| formula | space group | method | CBM effective mass [m_0] |
|---|---|---|---|
| Sr₂CdSbP | Cmc2₁ | r2SCAN+rVV10 | 0.19 |
| CeAgOTe | P4/nmm | r²SCAN | 4.10 |